We ran HSE06 on NpZrO4 (I41/amd) and found that its largest atom-resolved magnetic moment is 2.66 μB, its magnetic polarization J is 0.00 T and its energy gain of the FM state over the most stable alternative spin configuration is -9 meV per magnetic atom. We ran r2SCAN on ZrNH (P-62m) and found that its G is 160 GPa and its modulus of elasticity is 391 GPa. We ran r²SCAN+rVV10 on ZrSiSe$_{4}$ (#14) and found that its theoretical density is 4.61 g/cm^3, its decomposition energy (negative if stable) is 7 meV per atom and its cohesive energy per atom is 4.63 eV atom⁻¹. When FeMnB$_{2}$ (#31) is calculated with PBEsol, the formation enthalpy is -0.48 eV atom⁻¹. When W$_{4}$YB (#59) is calculated with r2SCAN, the formation enthalpy is -0.12 eV atom⁻¹. We ran r²SCAN+rVV10 on CuGaGeP3 (P-1) and found that its volume is 18.7 Å³ per atom. When Pt$_{7}$Pd (#225) is calculated with r2SCAN (remark: the magnetic order is undecided), the magnetic moment is 0.20 μB/atom. When MnCrAsF (#10) is calculated with r²SCAN+rVV10, the formation enthalpy is -1.23 eV atom⁻¹. When Ba3RuO5 (Pnnm) is calculated with r2SCAN, the theoretical density is 6.57 g/cm^3, the decomposition energy (negative if stable) is -10 meV per atom, the cohesive energy per atom is 5.37 eV atom⁻¹ and the total density of states (TDOS) at E$_{F}$ is 0.12 per eV per atom. When Tc$_{3}$GaCu$_{3}$YO$_{12}$ (#148) is calculated with r²SCAN+U, the bulk modulus is 228 GPa. When Mn$_{8}$Pr$_{4}$GeSi$_{3}$C$_{4}$ (#25) is calculated with r2SCAN (remark: 4f moments left out), the largest atom-resolved magnetic moment is 2.81 μB, the magnetic polarization J is 0.00 T, the magnitude of the spin polarisation of the Fermi-level density of states is 2 % and the energy gain of the FM state over the most stable alternative spin configuration is -92 meV per magnetic atom. When Zr$_{7}$C$_{2}$ (#143) is calculated with r2SCAN, the magnetic moment is 0.00 μB/atom. We ran G₀W₀@r²SCAN (with r²SCAN's spin-orbit coupling added) on lanthanum rhodium oxide (#62) and found that its computed direct QP gap (G₀W₀+SOC) is 1.60 eV and its computed energy difference between the lowest direct and fundamental quasiparticle gaps (G₀W₀ including spin–orbit coupling) is 0.00 eV. We ran r2SCAN on Be$_{2}$PdSc (#225) and found that its formation enthalpy is -0.39 eV atom⁻¹. When SnGe2 (P-3) is calculated with r2SCAN, the formation enthalpy is 0.06 eV atom⁻¹. When Y4TiF16 (P-1) is calculated with r²SCAN+rVV10, the G is 19.6 GPa and the modulus of elasticity is 50.9 GPa. When Mg5Mn3O8 (R-3m) is calculated with r²SCAN+U, the theoretical density is 4.33 g/cm^3 and the decomposition energy (negative if stable) is 17 meV per atom. When Fe2TiSi (Cmcm) is calculated with r2SCAN, the volume is 11.3 Å³ per atom. When InCuBi$_{2}$O$_{6}$ (#55) is calculated with r²SCAN+rVV10, the formation enthalpy is -1.26 eV atom⁻¹. We ran PBEsol on the (101) surface of MnRhAl2 (I4/mmm) and found that its WF is 4.04 eV. When Sr2CoPdO4 (P2/m) is calculated with r²SCAN+U, the magnetic moment is 0.00 μB/atom. When GaNiSbS$_{4}$ (#91) is calculated with r²SCAN+rVV10, the magnetic moment is 0.00 μB/atom. We ran r2SCAN on CuBa$_{2}$Te$_{3}$ (#12) and found that its magnetic moment is 0.00 μB/atom. When Cu$_{9}$Ge (#13) (without spin polarization) is calculated with r2SCAN, the volume is 11.8 Å³ per atom. We ran r2SCAN on Cr$_{22}$CoCd$_{7}$S$_{40}$ (#8) and found that its largest atom-resolved magnetic moment is 3.31 μB and its energy gain of the FM state over the most stable alternative spin configuration is -8 meV per magnetic atom. When CaV2O6 (Cmce) is calculated with r²SCAN+rVV10, the magnetic moment is 0.00 μB/atom. When Ta6Mo12Ga5AlB24 (Pmmm) is calculated with r2SCAN, the bulk modulus is 270 GPa. We ran PBEsol on Mn$_{8}$AsSe$_{7}$ (#187) and found that its computed energy band gap is 0.00 eV. We ran vdW-DF-cx on Si$_{3}$PCl (#31) and found that its theoretical density is 2.26 g/cm^3 and its decomposition energy (negative if stable) is 50 meV per atom. When AlLa$_{2}$Se$_{5}$ (#6) (without spin polarization) is calculated with r²SCAN+rVV10, the computed smallest direct band-gap energy E$_{g}$,dir is 0.77 eV. We ran r2SCAN on Rh$_{4}$O$_{3}$ (#47) and found that its theoretical density is 9.39 g/cm^3, its decomposition energy (negative if stable) is 82 meV per atom, its cohesive energy per atom is 4.88 eV atom⁻¹ and its total density of states (TDOS) at E$_{F}$ is 0.72 per eV per atom. When Ti2CoPd5 (Cmcm) is calculated with r2SCAN, the volume is 14.4 Å³ per atom.